DFT results

## pristine (100) surface of TiN, reaction RuCp2 → C10H9Ru* + H* (by C-H scission, on the surface's metal atoms; RuCp2 = bis(cyclopentadienyl)ruthenium), supercell area 1.16 nm², p_gas = 10 Pa
transition-state theory on rev-vdW-DF2//r2SCAN+rVV10 results
remark: this method missed its lab check on sticking probabilities; a structure isn't fully relaxed; assumes that the H is carried off
log10 of net reaction events per site per second at 150 °C, disregarding competing reactions: -8.7
log10 of net reaction events per site per second at 250 °C, disregarding competing reactions: -7.0
log10 of net reaction events per site per second at 350 °C, disregarding competing reactions: -5.8
log10 of net reaction events per site per second at 450 °C, disregarding competing reactions: -4.9

## vacant O site with 2 of the surrounding O atoms replaced by 2 N near the SiO2/InGaZnO4 interface (both amorphous, model 2), at a depth of 0.5 Å in amorphous InGaZnO4 from interface 2
HSE06 results
remark: one site in one model; shallow levels aren't counted; the defect moves or rebonds away from this site; includes a wider rearrangement of the stack
most stable defect charge state with the Fermi energy at the amorphous InGaZnO4 valence-band edge: 4 e
charge state of lowest formation energy at the conduction band minimum of amorphous InGaZnO4: 0.00 e

## Ru in place of one Al atom 5.8 Å below the Al-terminated RuAl(100) surface
rev-vdW-DF2 results
remark: this method missed its lab check on pure metals; magnetic, but relaxed without spin
ΔE_sub (Ru from Ru(s), Al to Al(s)): 2.28 eV

## the aqueous cleavage of the Si-H bond of Si(GeH3)2(OH)-H (a cluster model of SiGe) by OH⁻, 3 further explicit waters, etchant at 1 mol/L, associative path
ωB97M-V/C-PCM//B3LYP-D4 results
remark: this method missed its lab check
G_rel of the reactant complex (RC) at 25 °C, with the infinitely separated reactants set to zero: -17.2 kJ/mol
Gibbs energy change at 25 °C on going from the separated reactants to transition state 1 (Si-O formation accompanied by 2 H transfers): 30.8 kJ/mol
ΔG(INT1, adduct) at 25 °C relative to separated reactants: -8.0 kJ/mol
ΔG(isolated reactants → transition state 2) for cleavage of the Si–H bond at 25 °C: 35.3 kJ/mol
Gibbs free energy change at 25 °C from the separated reactants to the second intermediate, with the bond broken and a new group bonded to the central atom: 16.3 kJ/mol
product-complex free energy at 25 °C, referenced to the free reactants: -90.5 kJ/mol

## 4H-SiC (P6_3mc), C-site Cl complexed with Si-site vanadium, 4H polytype, charge -1, Cs symmetry, atom: the defect's Cl, with 3 Si and 1 V as neighbours
r2SCAN results
maximum eigenvalue of the atom's 3×3 on-site Hessian block (all other atoms frozen): 12.3 eV/Å²
self-force constant along the middle principal axis with the rest of the lattice frozen: 11.6 eV/Å²
on-site force constant along the softest direction (all other atoms fixed): 8.26 eV/Å²

## Nb-substituted 2H-WSe2 (P63/mmc, 4.17% of W replaced, N_Nb = 6.7×10²⁰ cm⁻³), periodically doped bulk layered solid, neutral dopants, cell held at the pristine r2SCAN+rVV10 size and shape, no spin-orbit interaction
HSE06 on r2SCAN+rVV10 geometries results
remark: this method missed its lab check; the sampled k-points may miss some valleys
optical effective mass of holes m*_opt: 0.780 m_0
unscreened free-carrier plasma energy: 1.09 eV

## amorphous InGaZnO4 of low density (4.75 g/cm³), 10 O atoms (those within 4 Å of the defect) at interstitial H (charge -1; as H on metal; nearest metals Ga at 1.6 Å, Zn at 2.4 Å, Ga at 3.3 Å, Zn at 3.4 Å and Zn at 3.5 Å)
r2SCAN results
remark: not checked against measurements; a learned potential made the glass; usually not the lowest form at this charge; without the cell's charged background, about 0.2 eV higher per unit of positive charge
mean initial-state O 1s core-level shift (CLS) in binding energy vs. the same atoms without the defect: -0.14 eV

## gas-phase dissociation CF2=CH⁺ → CF2C + H⁺, parent molecule: 2,2-difluorovinyl radical
ωB97M-V//ωB97X-D3(BJ) results
remark: not checked against measurements; a ground state's spin is unsure
dissociation energy (T = 0 K): 7.62 eV

## Si* + WO2Cl2* → SiCl* + WO2Cl* on Si-terminated tetragonal WSi2(112)
RPBE//rev-vdW-DF2 results
remark: the surface itself rearranges
activation barrier from reactants adsorbed at infinite separation: 0.70 eV

## the reaction TaBr* + H* → Ta* + HBr* on Si-terminated TaSi2(10-12)
harmonic transition-state theory on rev-vdW-DF2 results
remark: this method missed its lab check on barriers; the saddle is mainly another motion than the bond's breaking
lg(k_f/s⁻¹) at 200 °C, site-normalised, unit coverages: -15.4
lg(k_f/s⁻¹) at 300 °C, site-normalised, unit coverages: -10.2
lg(k_f/s⁻¹) at 400 °C, site-normalised, unit coverages: -6.6
log10 k_b (s⁻¹ per site, unit coverages) at 300 °C: 12.7

## Al at the Σ27 (115)[1-10] symmetric tilt grain boundary in fcc Cu, substituting on the most open Cu site, one solute atom per 1.00 nm²
r2SCAN results
remark: this method missed its lab check
E_seg vs. substitutional solute in bulk Cu (E_seg < 0: segregation favored): -0.12 eV

## glassy Ga2O3, Ga atom (neighbours O at 1.86, 1.96, 1.97, 2.03, 2.13 and 2.22 Å; nearest metal Ga at 2.93 Å; 3.04 Å from the defect) at interstitial H (charge 0; as H on metal; nearest metals Ga at 1.8 Å, Ga at 2.3 Å, Ga at 2.7 Å, Ga at 3.0 Å and Ga at 3.0 Å)
r2SCAN results
remark: a learned potential made the glass; this form is never the stable one in HSE06
s-orbital spin population in the atom's PAW sphere: -0.001 electrons
p component of the local spin magnetization in the PAW sphere: -0.001 electrons
atomic d spin population ρ_d within the PAW radius: 0.000 electrons

## CH2 surface species on a CoSi2(111) slab with silicon termination
rev-vdW-DF2 results
net atoms-in-molecules (AIM) charge of the adsorbate: -0.87 e
work function shift on adsorption at 1 adsorbate per 1.12 nm²: -0.15 eV
ω_max of the adsorbate (harmonic): 3051 1/cm

## interfacial Co in the Cu(111)/Ta-TaN(0001) coincidence interface (Ta-terminated TaN, WC structure type), area per solute 0.66 nm², supercell with 4:3 surface cells, rotation angle 30°, in-plane strains in TaN of -0.6% and -0.6%
r2SCAN results
remark: not checked against measurements; an idealized interface, with no sites tried inside the TaN; the host has moments that may be an artifact; the conductor would break within itself first
free-surface segregation energy, solute on the TaN fracture surface, referenced to a substitutional site in bulk copper (negative if bound): -0.42 eV

## trimethylaluminium on clean Re(0001), not dissociated, surface concentration 0.95E14 cm-2
rev-vdW-DF2 results
remark: the same calculation in r2SCAN+rVV10 missed its lab check
adsorption energy relative to ½ Al2Me6: -1.36 eV

## hexagonal wurtzite Al0.67Sc0.33N with a cation-site Si fraction of 8.33% and an anion-site C fraction of 8.33%, 0 GPa, Al28Sc16Si4C4N44 quasirandom supercell, single configuration
r2SCAN+rVV10 results
effective CN of N: 3.7
mean interatomic distance from N to its bonded neighbors: 1.935 Å
effective CN of C: 3.6
mean interatomic distance from C to its bonded neighbors: 1.954 Å

## amorphous SiO2 with a surface F coverage of 4.1 nm⁻², etch step (*O)SiF3 + ClF3(g) → *OClF2 + SiF4(g) (ClF3 breaking the last Si-O back bond; once the site has reacted with 1 HF), surface Si with pre-reaction bonds to F of 1.56, 1.57 and 1.57 Å and to O of 1.61 Å, of which the 1.61 Å one breaks, lateral cell area 1.45 nm²
rev-vdW-DF2//r2SCAN+rVV10 results
remark: r2SCAN+rVV10 missed its lab check on barriers; a lower path may exist; one patch of a glass that a learned potential made; one site of one small amorphous model; other bonds change too; the surface is metastable, as it has a lower form
reverse barrier height measured from the adsorbed product state: 0.56 eV

## reaction Co(CH3CH(CH2)CH3)Cl* + H* → CoCl* + CH3CH(CH3)CH3* on Al/Co-terminated CoAl(110)
r2SCAN+rVV10//rev-vdW-DF2 results
remark: the same calculation in rev-vdW-DF2 missed its lab check; the energy of spin polarization is rev-vdW-DF2's; the program warned about an electronic state; may be too high, as its change with spin is borrowed; the slab's lower magnetic state isn't used
activation barrier from reactants adsorbed at infinite separation: 1.19 eV

## Cu2TiAl (Fm-3m)
r2SCAN results
remark: not checked against measurements
fraction of the Fermi surface area on open sheets: 100 %

## the aqueous cleavage of the Si-N bond of Si(NH2)3-NHSiH3 (a cluster model of silicon nitride) by HF2⁻ with NH4⁺, 3 further explicit waters, etchant at 1 mol/L, its parts already together, associative path
ωB97M-V/SMD//B3LYP-D4 results
remark: this method missed its lab check
electronic energy of the reactant complex relative to the isolated reactants: -61.8 kJ/mol
E_el(TS1, Si-F formation) − E_el(separated reactants): -63.4 kJ/mol
electronic energy of adduct IM1 with respect to the separated reactants: -118.2 kJ/mol
electronic energy of the hydrogen-transfer transition state (TS2) referenced to the infinitely separated reactants: -73.4 kJ/mol
electronic energy of the second intermediate (adduct) relative to the isolated reactants: -83.7 kJ/mol
relative electronic energy of TS3 (H transfer, separated reactants set to zero): -53.9 kJ/mol

## hydrogenated amorphous silicon carbonitride (SiCN:H) with 39% H (modelled as Si36N22C28H54), reaction Si-CH3 + H2O → Si-OH + CH4 of one molecule with one Si-CH3 bond, at one 1.87 Å bond picked for a low transition state, with the attacked Si bonded to 2 N and 2 C, and the leaving C to 3 H and 1 Si at angles of 109°, 110° and 114° to the bond, in the product
r2SCAN+rVV10 results
remark: the glass is a bond-switching model
d(Si–O) between the attacked atom and the O from the molecule: 1.67 Å

## amorphous In-Ga-Zn oxide (In:Ga:Zn = 2:1:2), Ga atom (bonded to 4 O; 2.83 Å from the defect) at an O vacancy (charge +2; the missing O was bonded to 2 Ga and 1 Zn; nearest metals Zn at 2.1 Å, Ga at 2.3 Å, Ga at 2.8 Å, Zn at 3.1 Å and In at 3.1 Å)
HSE06 on r2SCAN geometries results
remark: such values missed their lab check; a learned potential made the glass
nuclear quadrupole coupling constant C_Q of ⁷¹Ga: 29.4 MHz

## ScAl7N8 (Cm), Be on Sc's site, an ordered alloy, with the pure elements as reservoirs
HSE06 results
remark: a hybrid suits this metal reservoir poorly; not checked against measurements
formation energy (E_F = E_g/2): 1.81 eV
favoured charge state with the Fermi energy at the middle of the band gap: -1 e
formation energy E_f of the defect with charge 0 for a Fermi level at the top of the valence band: 3.24 eV
formation energy E_f of the defect with charge -1 for a Fermi level at the top of the valence band: 4.50 eV

## aminated monoclinic HfO2(001), with 3.8 bridging NH2 and 3.8 bridging OH per nm², band of the antisymmetric Hf-O stretch of OH bonded to two Hf (mixed with the skeletal bend at Hf bonded to N and six O; 4 modes per cell), 1.1 nm² cell
r2SCAN+rVV10 results
remark: such values missed their lab check in r2SCAN+rVV10; less sure, as it couples to atoms that were held
intensity-weighted centroid of the harmonic frequencies: 523 1/cm
harmonic frequency of the deuterated isotopologue (D replacing H): 525 1/cm